Calculated properties

## CaCuSb in P63/mmc, free carriers (electrons)
r²SCAN+SOC results
remark: The undoped crystal's own electrons and holes change the coefficient by 10 μV/K or more up to 10²⁰ per cm³ at 300 K, up to 10²¹ at 600 K and up to 10²¹ at 900 K, and the second set's often at heavier doping and lower temperature too. Those values hang on the overlap, and on giving electrons and holes the same relaxation time. r2SCAN can close a real gap. HSE06 gives these bands a gap of 0.11 eV
(PF/τ)_max (300 K): 35 ×10¹⁰ W/(m K² s)
(PF/τ)_max (600 K): 87 ×10¹⁰ W/(m K² s)
(PF/τ)_max (900 K): 120 ×10¹⁰ W/(m K² s)

## C7H14O2Cl2 in P1
r²SCAN+rVV10 and r²SCAN results
electron Fröhlich coupling constant: 1.92
e⁻ polaron binding energy: 64 meV
electron polaron effective mass: 1.7 m₀
average LO phonon energy: 33 meV

## BaCuP in P-6m2
r²SCAN results
remark: may be too low, without LO-TO splitting
high-frequency edge of the phonon DOS: 287 cm-1

## Bi2InS4F in C2/m
r²SCAN+rVV10 results
V/N: 21 Å3/atom

## Y2TeSe2 in Immm
HSE06 results
optical dielectric constant: 6.51
index of refraction: 2.55
birefringence δ: 0.186
below-bandgap Fresnel reflectance: 0.191
electronic polarizability α_e: 24.5 Å³ per formula unit

## CuAlP2S6 in R3
r²SCAN results
ordinary refractive index: 2.695
n (E ∥ c): 2.064

## chalcopyrite ZnSnN2 in I-42d
HSE06+SOC results
σ/τ at zero doping and T = 900 K: 0.0061 ×10¹⁸ per Ω m s

## Rb3BiO3 in P213
r²SCAN results
F_vib including zero-point energy at 50 K: 33 meV atom⁻¹
F_vib including zero-point energy at 100 K: 27 meV atom⁻¹
F_vib including zero-point energy at 200 K: 3 meV atom⁻¹
F_vib including zero-point energy at 298 K: -32 meV atom⁻¹
F_vib including zero-point energy at 600 K: -179 meV atom⁻¹
F_vib including zero-point energy at 1000 K: -433 meV atom⁻¹